- wurtzite AlN co-doped with Mg (16.7% of cation sites) and Zr (16.7% of cation sites), (0001) film, εxx = εyy = +3%, single SQS cell (Al32Mg8Zr8N48), single ferroelectric domain: LDA (remark: not checked against measurements) elastic constant C11 277 GPa, elastic constant C12 128 GPa, elastic constant C13 128 GPa, elastic constant C33 138 GPa, elastic constant C44 115 GPa
- OH-terminated amorphous SiO2 (4.1 OH nm⁻²), reaction O-[C5H13O2Si]* + Hf(NEtMe)4 → O-Hf(NEtMe)3* + [C5H13O2Si]NEtMe (Hf(NEtMe)4 = tetrakis(ethylmethylamido)hafnium) at a full inhibitor layer of trimethoxy(propyl)silane (bound by Si(nPr)(OMe)3 + H* → SiC5H13O2* + CH4O; 2.8 per nm²), less one molecule per cell,, surface cell area 1.45 nm², p = 10 Pa: transition-state theory on ωB97M-V//r2SCAN+rVV10 (remark: not checked against measurements; crowded by its periodic images; one patch of a glass that a learned potential made; the slab has a lower form; with estimated vibrations) log10 of the rate constant of the reaction from the adsorbed state in s⁻¹ (250 °C) -11.8
- a-InGaZnO (In:Ga:Zn = 2:2:1), O atom (bonded to 2 In, 1 Ga and 1 Zn; 2.45 Å from the defect) at interstitial H (charge -1; as H on metal; nearest metals Ga at 1.8 Å, In at 2.0 Å, In at 2.7 Å, In at 3.0 Å and Ga at 3.0 Å): r²SCAN (remark: not checked against measurements; a learned potential made the glass; usually not the lowest form at this charge; without the cell's charged background, about 0.2 eV higher per unit of positive charge; with the core hole its sign may differ) initial-state O 1s binding-energy shift (relative to its element's mean in the defect-free film) -0.09 eV, initial-state O 1s binding-energy shift (relative to the same atom without the defect) -0.13 eV
- aqueous cleavage of the Si-Si bond of Si(SiH3)(PH2)(OH)-SiH3 (a cluster model of silicon with phosphorus) by HF, 3 additional explicit water molecules, 1 M etchant, associative mechanism: DLPNO-CCSD(T)/CBS//B3LYP-D4 plus ωB97M-V/SMD solvation (remark: this method missed its lab check) Gibbs energy barrier at 25 °C (largest rise from the reactants or any minimum reached first) 104.8 kJ/mol, log10 of the Eyring rate per bond in s⁻¹ (25 °C, 1 mol/L of etchant) -5.6
- beta-SiC, Nb_Si: r²SCAN distance from the Nb atom to its nearest neighbour, C (charge 0) 2.03 Å, displacement of the Nb atom from the lattice site (charge 0) 0.07 Å
- substrate-free Hf0.5Zr0.5O2 film with a thickness of 8 cation layers, cut parallel to the (101) plane of the polar Pca21 crystal, polar axis c, Hf and Zr in alternate planes, with 1 × (O²⁻ added on the positive face and O²⁻ taken off on the negative face) per 37 Å² cell: r2SCAN+rVV10 (remark: not checked against measurements; it may have no barrier to the lower form; only metastable; the k-mesh can miss a band edge) ionisation energy (polarization's positive face) 6.75 eV, ionisation energy (polarization's negative face) 4.31 eV, electron affinity (polarization's positive face) 3.94 eV, electron affinity (polarization's negative face) 1.50 eV, theoretical band gap (counting any surface states) 2.81 eV
- a single Ru adatom at an A step (with a square microfacet), with Al in every third site of its edge, of Ru(0001): r2SCAN+rVV10 (remark: the slab's magnetism may be an artefact; the added element's arrangement is assumed) energy at the step's foot relative to the terrace -1.202 eV
- NiPdTe (space group Pnma), r2SCAN structure, axes b < c < a: LAK product ρλ of resistivity and mean free path (constant mean free path, along a) 22.1 ×10⁻¹⁶ Ω m², product ρλ of resistivity and mean free path (constant mean free path, along b) 11.9 ×10⁻¹⁶ Ω m², product ρλ of resistivity and mean free path (constant mean free path, along c) 19.8 ×10⁻¹⁶ Ω m², product ρλ of resistivity and mean free path (constant mean free path, from the conductivity's mean over directions) 16.7 ×10⁻¹⁶ Ω m²
- B2 LuZn (space group Pm-3m), r2SCAN structure: HSE06 + Boltzmann transport with a constant relaxation time (remark: the same calculation in r2SCAN missed its lab check on Hall coefficients for a constant mean free path; the mean Hall coefficient's sign depends on the scattering that is assumed) ordinary weak-field Hall coefficient at 295 K (negative if electron-like) 0.756 ×10⁻¹⁰ m³/C
- a-InGaO (In:Ga = 3:1), O atom (bonded to 2 In and 1 Ga; 3.94 Å from the defect) at an O vacancy (charge 0; the missing O was bonded to 1 In and 2 Ga; nearest metals Ga at 2.0 Å, In at 2.0 Å, Ga at 2.7 Å, Ga at 3.2 Å and In at 3.5 Å): HSE06 on r2SCAN geometries (remark: such values missed their lab check; a learned potential made the glass) quadrupole coupling C_Q of ¹⁷O 5.99 MHz
- polar orthorhombic Hf0.5Zr0.5O2 (space group 29) with cation-site Mg at 3.12% and compensating O vacancies on 1.56% of the O sublattice, (001) layer strained biaxially by -1%, random alloy modelled by a single Zr16Hf15MgO63 SQS, no domain walls, long axis as 1 and polarization direction as 3, fluorite taken as the nonpolar reference: r2SCAN+rVV10 clamped-ion piezoelectric constant e33 0.62 C/m², internal-strain part of the piezoelectric constant e33 -1.63 C/m², clamped-ion elastic constant C33 442 GPa
- isolated Hf atom on unsupported graphene with a tetravacancy centred on one C site, its three neighbours also missing, at the transition state for crossing the sheet: r2SCAN+rVV10 distance from the sheet's mid-plane 0.15 Å, Bader charge of Hf 2.20 e, Hirshfeld moment of Hf 0.00 μB, net spin moment 0 μB, shortest Hf-C distance 2.28 Å, deformation energy of the sheet 4.82 eV
- O vacancy near the interface of amorphous Al2O3 on bixbyite In2O3(001), 0.1 Å deep in the a-Al2O3 layer measured from interface 1, bonded to 2 Al and 2 In: HSE06 (remark: one site in one model; one charge is only metastable; a nearby site is lower; a lower state of another sort isn't counted; includes a wider rearrangement of the stack; not converged with the cell's size; a lower structure may be missing; this method missed its lab check) transition level above valence band of bixbyite In2O3 (+2/+1) 2.82 eV, transition level below conduction band of bixbyite In2O3 (+2/+1) -0.22 eV, transition level above valence band of amorphous Al2O3 (+2/+1) 3.00 eV, transition level below conduction band of amorphous Al2O3 (+2/+1) 2.44 eV, transition level above valence band of bixbyite In2O3 (+2/0) 2.67 eV, transition level below conduction band of bixbyite In2O3 (+2/0) -0.06 eV
- capture of a free electron by vapor-phase Ge(NH2)2 with dissociation to Ge(NH2)⁻ + NH2: B2GP-PLYP-D3(BJ)//ωB97X-D3(BJ) (remark: not checked against measurements) thermochemical threshold energy at 0 K 3.43 eV
- chlorine–platinum neutral-atom pair in isolation, lowest-energy state found, separate α and β spatial orbitals: scalar-relativistic r2SCAN net number of unpaired spins (0.7 Å apart) 1, net number of unpaired spins (0.8 Å apart) 1, net number of unpaired spins (0.9 Å apart) 1, net number of unpaired spins (1 Å apart) 1, net number of unpaired spins (1.1 Å apart) 1, net number of unpaired spins (1.2 Å apart) 1
- O_i in low-density a-InGaZnO4 (ρ = 5.24 g/cm³), charge 0, as a peroxide ion, with O bonded to Ga at 1.94 Å, Ga at 1.97 Å, and O bonded to Zn at 1.97 Å, In at 2.34 Å: r²SCAN (remark: a learned potential made the glass) O-O bond length 1.490 Å, highest harmonic wavenumber of the defect's atoms, with the host held 836 cm-1, mean Bader charge of that O -0.71 e